Computed values

- TaNb3P4 (space group C2), neutral Nb-on-Ta antisite, 32-atom cell, from the pure elements: DFT (LDA) (remark: doubtful: it includes the strain energy of another functional's geometry) defect formation energy -0.16 eV
- (1 0 0)-oriented tetragonal ordered Mg0.2Cd0.8Se surface (space group I-4m2, No. 119), 4.3 Å film: DFT-PBEsol mean distance to the nearest neighbour 2.548 Å, distance between the film's outermost nuclei 2.667 Å, shortest distance between two atoms 2.504 Å
- RbAu4In2 (space group I4/mcm), Sr substituting for Rb, 1 in 4: PET-OMAD-S (machine-learned potential) substitution energy -1.26 eV
- Al4N3P (space group P-43m), neutral N-on-P antisite, 64-atom cell, from the pure elements: PET-OMAD-S (machine-learned potential) defect formation energy -3.30 eV
- (1 0 1)-oriented tetragonal NiCoSi4 surface (space group P4/mmm, No. 123), 12.3 Å film: revPBE work function 4.81 eV
- (11-20)-oriented trigonal Al2GaP3 surface (space group P3m1, No. 156), 5.8 Å film: DFT-PBE electron affinity 5.06 eV
- monoclinic NbTaPdSe6 (space group Cm, No. 8), ultrathin sheet, 1 layer: DFT-r2SCAN (remark: doubtful: it includes the strain energy of another functional's geometry) energy of formation -0.77 eV/atom
- orthorhombic ordered GeSe0.75Te0.25 (space group Cmc2_1, No. 36), ultrathin sheet, 1 layer: rev-vdW-DF2 electron affinity 3.58 eV
- cubic ZnCuNi2 (space group Fm-3m, No. 225): DFT-PBEsol (remark: doubtful) density of states within about 0.2 eV of the Fermi level 0.320 states/eV per atom
- rock-salt PbTe (space group Fm-3m), neutral Pb vacancy, 32-atom cell: DFT-PBE (remark: doubtful) net spin moment of the cell 0.499 μB, largest spin moment on one atom 0.053 μB
- (11-20)-oriented trigonal In3PSb2 surface (space group P3m1, No. 156), 4.5 Å film: DFT-PBE electron affinity 3.71 eV
- Sn4Si4C5Ge3 (space group Pm), P substituting for C (next to 3 Si), 20% P: DFT-PBEsol density of states within about 0.4 eV of the Fermi level 0.244 states/eV per atom
- tetragonal Sc2LaS4I (space group P4/mmm, No. 123), Va_Sc^0, 32-atom cell, from the pure elements: DFT-r2SCAN defect formation energy 8.25 eV
- Ba2SrPt3Sb3 (space group R32), Sn substituting for Sb, 1 in 12: DFT-PBEsol density of states within about 0.4 eV of the Fermi level 0.556 states/eV per atom
- Cu2Ag2In3Sn (space group Pmm2): DFT-r2SCAN (remark: doubtful: it includes the strain energy of another functional's geometry) energy of formation 0.06 eV/atom
- C16 Zr2Ni (space group I4/mcm), (101) surface, 6.1 Å film: PET-OMAD-S (machine-learned potential) surface energy 1.82 J/m2